First-principles data

We ran r²SCAN+rVV10 on Sc2WTe5 in P63/mmc and found that its ρ$_{calc}$ is 6.82 g cm⁻³, its formation energy with respect to competing phases is 163 meV atom⁻¹, its atomization energy per atom is 4.45 eV per atom and its density of states at the Fermi level is 0.06 per eV per atom. When Li2Mg4BeSe6 in I-4 is calculated with HSEsol, the net spin moment is 0.00 μB/atom. We ran HSE06 on AlV$_2$B$_2$O$_8$ in P2$_1$/c (remark: the magnetic order is undecided) and found that its net spin moment is 0.23 μB/atom. We ran HSEsol on BaSr2Tc3O9 in I4/mmm and found that its calculated E$_{gap}$ is 2.68 eV. We ran r²SCAN+rVV10 on Sn$_4$PoSe$_3$ in Pm$\bar{3}$m and found that its shear modulus is 30 GPa and its Young's modulus is 76 GPa. When CrVTe4 in P-6m2 is calculated with r²SCAN+rVV10, the V/N is 26.2 Å^3/atom. We ran r2SCAN on intermetallic Th$_3$Mo$_2$Os$_5$ in R$\bar{3}$m (remark: the magnetic order is undecided) and found that its largest atomic magnetic moment is 0.48 Bohr magnetons, its magnetization is 0.03 T, its spin polarization ratio at the Fermi energy (absolute value) is 1 % and its energetic preference for ferromagnetism over the lowest-lying alternative ordering is 0.0 meV per magnetic atom. We ran r2SCAN on intermetallic FeNi in R$\bar{3}$m and found that its shear modulus is 63 GPa and its Young's modulus is 170 GPa. We ran r2SCAN on Sc$_2$MnAlB$_2$ (scandium manganese aluminum boride) in Cm and found that its K$_0$ is 97 GPa. We ran r²SCAN+rVV10 on CsTlCrGeBr$_6$ in F$\bar{4}$3m and found that its V/N is 30.5 Å^3/atom. We ran r²SCAN+D4 on Zn$_4$GeSb$_4$ in P$\bar{4}$3m and found that its ρ$_{calc}$ is 5.79 g cm⁻³, its formation energy with respect to competing phases is 143 meV atom⁻¹ and its density of states at the Fermi level is 0.30 per eV per atom. When intermetallic Y$_2$Co$_3$Ni in R$\bar{3}$m is calculated with r2SCAN, the shear modulus is 46 GPa and the Young's modulus is 120 GPa.